Calculated properties

TiZrN2 (P-3m1, no. 164), constrained to the ZrMoN2 lattice
functional: MS2
density of states within about 0.2 eV of the Fermi level: 0.498 states/eV per atom
mean Fermi velocity: 3.782 10⁵ m/s

WReS2Se2 (P3m1)
functional: r²SCAN
density of states within about 0.2 eV of the Fermi level: 0.481 states/eV per atom

In2PSb (P3m1, no. 156)
functional: SCAN
remark: doubtful: the k-mesh, or the interpolation on it, may be too coarse
density of states within about 0.2 eV of the Fermi level: 0.043 states/eV per atom

Mn2SeTe (P3m1, no. 156)
functional: GGA-PBEsol
remark: not the ground state; doubtful
density of states within about 0.2 eV of the Fermi level: 0.469 states/eV per atom
spin polarisation near the Fermi level: -48.90 %

ZnNiPd2 (Pmm2, no. 25)
functional: GGA-PBEsol
density of states within about 0.2 eV of the Fermi level: 0.960 states/eV per atom
mean Fermi velocity: 2.656 10⁵ m/s
spin polarisation near the Fermi level: -37.11 %
largest spin moment on one atom: 0.335 μB

NbLiSe3 (R-3c, no. 167), at 2 GPa
functional: GGA-PBEsol
density of states within about 0.2 eV of the Fermi level: 0.155 states/eV per atom

PtHfTe4 (P2/m, no. 10)
functional: rVV10
density of states within about 0.2 eV of the Fermi level: 0.404 states/eV per atom

titanium disulphide (P-3m1, no. 164), ε_biax = -2.4% in the (0001) plane
functional: PBE+D3(BJ)
density of states within about 0.2 eV of the Fermi level: 0.224 states/eV per atom
mean Fermi velocity: 4.006 10⁵ m/s
energy relative to the unstrained cell: 12.41 meV/atom
mean in-plane stress, positive in tension: -4.502 GPa

Pt2GeSi (Pmm2)
functional: GGA-PBEsol
density of states within about 0.2 eV of the Fermi level: 0.543 states/eV per atom
mean Fermi velocity: 5.567 10⁵ m/s

Al2CuRu (Cmme, no. 67), uniaxial strain ∥ [100]: -2.4%
functional: vdW-DF-C09
density of states within about 0.2 eV of the Fermi level: 0.437 states/eV per atom
energy relative to the unstrained cell: 8.001 meV/atom
uniaxial stress, positive in tension: -8.554 GPa

RuBiO3 (R3c, no. 161)
functional: GGA-PBEsol
density of states within about 0.2 eV of the Fermi level: 0.623 states/eV per atom

CoPt2HfSi4 (Pm, no. 6)
functional: GGA-PBEsol
density of states within about 0.2 eV of the Fermi level: 0.369 states/eV per atom

Si3C2Ge (P3m1, no. 156)
functional: AM05
density of states within about 0.2 eV of the Fermi level: 0.251 states/eV per atom

Cu3NiPt2 (Cm, no. 8)
functional: LDA
remark: doubtful: the average over energy may be far from the value at the Fermi level itself, and can even change the other way
density of states within about 0.2 eV of the Fermi level: 0.773 states/eV per atom

Co3Rh2Ir (Cm, no. 8), shear strain of +4.5% between the [010] and [001] directions
functional: GGA-PBEsol
density of states within about 0.2 eV of the Fermi level: 1.355 states/eV per atom
spin polarisation near the Fermi level: 7.91 %
largest spin moment on one atom: 1.607 μB
energy relative to the unstrained cell: 9.816 meV/atom
shear stress: 5.669 GPa

GaInNSb (P3m1, no. 156), ε_biax = +1% in the (0001) plane
functional: r²SCAN
density of states within about 0.2 eV of the Fermi level: 0.181 states/eV per atom